Task: estimate the ωB97M(2) with measured sublimation enthalpies and rev-vdW-DF2's formation energy of the solid result for the reaction Co(Me-amd)2(g) + 2 SiH4(g) → CoSi2(s) + 2 CH3NC(CH3)NCH2(g) + 5 H2(g) (Me-amd: N,N'-dimethylacetamidinate) (remark: the same calculation in ωB97M-V missed its lab check).
Answer: enthalpy change of the reaction at 298 K -0.06 eV

Q: What does r²SCAN+rVV10 give for one Mo atom on free-standing monolayer 1T-TiS2 with one S vacancy in the upper face (where it lands from above) (remark: this method missed its lab check)?
A: The atom height above the monolayer mid-plane is 1.81 Å.

Q: What does HSE06 on r²SCAN+rVV10 geometries give for Zr-doped layered hexagonal AlN with charge-compensating cation vacancies (Zr on 18.8%, vacancies on 6.25% of cation sites), layers held flat (zero stress, one Al36Zr9N48 special quasirandom structure (SQS)) (remark: this method missed its lab check)?
A: The computed band gap (counting any defect levels) is 2.8 eV.

Q: What does transition-state theory on r²SCAN+rVV10 give for one NH3 molecule in Si30C10O55H30 model of organosilicate glass (SiCOH) with a methyl-to-silicon ratio of 1:3 (remark: not checked against measurements; the glass is a bond-switching model; may hold only below about 10^5 Pa; uncertain by an order of magnitude or more; a real film may be far more permeable; in some cells what the saddle joins is unconfirmed, or a lower path may be missing, or the top is approximate, as no saddle converged)?
A: The decadic logarithm of the gas permeability coefficient in mol/(m s Pa), low-concentration limit, 25 °C, median of 5 model cells is -19.9.